Computed values

Crystal & Space group & Method & Calculated lowest direct band-gap energy E$_{dir}$ [eV] \\
\hline
CuBC$_{4}$N$_{4}$ & P$\bar{4}$3m & evGW@r2SCAN & 6.465 \\
Al$_{3}$NP$_{2}$ & P6$_{3}$mc & HSE06 hybrid DFT & 0.921 \\